Calculated properties

[DD-RSH-CAM] Be2NiO3 [P-4m2]: calculated lowest direct band-to-band transition energy minus band gap in DD-RSH-CAM = 0.08 eV
[DD-RSH-CAM with spin-orbit coupling] Pb₄CaTe₅ [I4/m]: calculated lowest direct band-to-band transition energy minus band gap in DD-RSH-CAM = 0.06 eV
[DD-RSH-CAM with spin-orbit coupling] TaOBr₃ [P2₁/m]: calculated lowest direct band-to-band transition energy minus band gap in DD-RSH-CAM = 0.00 eV
[DD-RSH-CAM with spin-orbit coupling] ilmenite-type MgGeO3 [R-3]: calculated lowest direct band-to-band transition energy minus band gap in DD-RSH-CAM = 0.11 eV
[DD-RSH-CAM with spin-orbit coupling] AlBi₂YO₆ [R3]: calculated lowest direct band-to-band transition energy minus band gap in DD-RSH-CAM = 0.00 eV
[DD-RSH-CAM with spin-orbit coupling] Ga2PSe [P63mc]: calculated lowest direct band-to-band transition energy minus band gap in DD-RSH-CAM = 0.00 eV
[DD-RSH-CAM with spin-orbit coupling] stibioclaudetite (SbAsO₃): calculated lowest direct band-to-band transition energy minus band gap in DD-RSH-CAM = 0.10 eV
[DD-RSH-CAM with spin-orbit coupling] YBO₃ [R3̄c]: calculated lowest direct band-to-band transition energy minus band gap in DD-RSH-CAM = 0.23 eV